According to optB88-vdW//rev-vdW-DF2, the reaction Ru(CH2CHCHCH2)(PhEt)(g) + 8/7 chd(g) → Ru(s) + PhEt(g) + 38/21 C6H6(g) + 15/7 H2(g) (PhEt: ethylbenzene, chd: 1,3-cyclohexadiene) (remark: this method missed its lab check, putting depositions too far uphill) has a ΔEel for the reaction of -1.68 eV, a reaction free energy ΔG(T = 200 °C, pi = 1 bar for each gas) of -3.82 eV, a reaction free energy ΔG(T = 300 °C, pi = 1 bar for each gas) of -4.18 eV and a reaction free energy ΔG(T = 400 °C, pi = 1 bar for each gas) of -4.55 eV.
At the RPBE//rev-vdW-DF2 level, the reaction RhH(PF3)4(g) + 1/4 CH3CH2OH(g) → Rh(s) + 4 PF3(g) + 1/2 CH4(g) + 1/4 H2O(g) (remark: this method missed its lab check, putting depositions too far uphill) shows a ΔEel for the reaction of 1.06 eV, a reaction free energy ΔG(T = 200 °C, pi = 1 bar for each gas) of -1.72 eV, a reaction free energy ΔG(T = 300 °C, pi = 1 bar for each gas) of -2.25 eV and a reaction free energy ΔG(T = 400 °C, pi = 1 bar for each gas) of -2.77 eV.
At the r2SCAN+rVV10//rev-vdW-DF2 level, the reaction IrH(PF3)4(g) + 23/2 H2O(g) → Ir(s) + 23/4 O2(g) + 4 PH3(g) + 12 HF(g) (remark: this method missed its lab check, putting depositions too far uphill) shows a ΔEel for the reaction of 37.19 eV, a reaction free energy ΔG(T = 200 °C, pi = 1 bar for each gas) of 29.30 eV, a reaction free energy ΔG(T = 300 °C, pi = 1 bar for each gas) of 27.96 eV and a reaction free energy ΔG(T = 400 °C, pi = 1 bar for each gas) of 26.61 eV.
At the r2SCAN+rVV10//rev-vdW-DF2 level, the reaction 6/13 Al3Ta(s) + Al(CH3)2Cl(g) → 0.5128 Al4C3(s) + 1/3 AlCl3(s) + 6/13 TaC(s) + 3 H2(g) (remark: this method missed its lab check, putting depositions too far uphill) shows a ΔEel for the reaction of -0.22 eV, a reaction free energy ΔG(T = 200 °C, pi = 1 bar for each gas) of -1.31 eV, a reaction free energy ΔG(T = 300 °C, pi = 1 bar for each gas) of -1.43 eV and a reaction free energy ΔG(T = 400 °C, pi = 1 bar for each gas) of -1.56 eV.
According to rev-vdW-DF2, the reaction MoCp(CO)2(NO)(g) + 3/2 N2H4(g) → Mo(s) + 4 HCN(g) + 3 CO(g) + 7/2 H2(g) (remark: this method missed its lab check, putting depositions too far uphill) has a ΔEel for the reaction of 6.48 eV, a reaction free energy ΔG(T = 200 °C, pi = 1 bar for each gas) of -0.24 eV, a reaction free energy ΔG(T = 300 °C, pi = 1 bar for each gas) of -1.39 eV and a reaction free energy ΔG(T = 400 °C, pi = 1 bar for each gas) of -2.55 eV.
According to rev-vdW-DF2, the reaction 4 RhSi(s) + Rh(CH2CHCH2)(CO)2(g) → Rh5Si3(s) + SiO2(s) + 15/4 C(s) + 5/4 CH4(g) (remark: this method missed its lab check, putting depositions too far uphill) has a ΔEel for the reaction of -7.30 eV, a reaction free energy ΔG(T = 200 °C, pi = 1 bar for each gas) of -6.84 eV, a reaction free energy ΔG(T = 300 °C, pi = 1 bar for each gas) of -6.76 eV and a reaction free energy ΔG(T = 400 °C, pi = 1 bar for each gas) of -6.67 eV.
At the RPBE//rev-vdW-DF2 level, the reaction MoF6(g) + 7 SiH3Cl(g) → MoSi2(s) + 3/2 SiF4(g) + 7/2 SiCl2(g) + 21/2 H2(g) (remark: this method missed its lab check, putting depositions too far uphill) shows a ΔEel for the reaction of -2.72 eV, a reaction free energy ΔG(T = 200 °C, pi = 1 bar for each gas) of -7.23 eV, a reaction free energy ΔG(T = 300 °C, pi = 1 bar for each gas) of -8.07 eV and a reaction free energy ΔG(T = 400 °C, pi = 1 bar for each gas) of -8.92 eV.
At the rev-vdW-DF2 level, the reaction 3 Ir(C2H4)2Cp(g) + 1/2 Si2Cl6(g) + 3 H2(g) → Ir3Si(s) + 3 CpH(g) + 6 C2H4(g) + 3 HCl(g) (remark: this method missed its lab check, putting depositions too far uphill) shows a ΔEel for the reaction of 0.49 eV, a reaction free energy ΔG(T = 200 °C, pi = 1 bar for each gas) of -4.02 eV, a reaction free energy ΔG(T = 300 °C, pi = 1 bar for each gas) of -4.93 eV and a reaction free energy ΔG(T = 400 °C, pi = 1 bar for each gas) of -5.81 eV.
At the rev-vdW-DF2 level, the reaction 1/4 NiSi(s) + SiHCl3(g) → 1/4 NiSi2(s) + 3/4 SiCl4(g) + 1/2 H2(g) (remark: not checked against measurements) shows a ΔEel for the reaction of 0.00 eV, a reaction free energy ΔG(T = 200 °C, pi = 1 bar for each gas) of -0.08 eV, a reaction free energy ΔG(T = 300 °C, pi = 1 bar for each gas) of -0.09 eV and a reaction free energy ΔG(T = 400 °C, pi = 1 bar for each gas) of -0.10 eV.